Computed values

| Compound | System | Theory | Remark | Initial-state O 1s binding-energy shift (relative to its element's mean in the defect-free film) [eV] | Initial-state O 1s binding-energy shift (relative to the same atom without the defect) [eV] |
|---|---|---|---|---|---|
| amorphous InGaZnO4 (cooled at 3 K/ps) | O atom (bonded to 2 Ga and 1 Zn; 3.81 Å from the defect) at an O vacancy (charge 0; the missing O was bonded to 1 In, 1 Ga and 2 Zn; nearest metals Ga at 1.5 Å, Zn at 1.5 Å, In at 2.2 Å, Zn at 2.5 Å and Zn at 3.6 Å) | r2SCAN meta-GGA | not checked against measurements; a learned potential made the glass; with the core hole its sign may differ | 0.27 | 0.00 |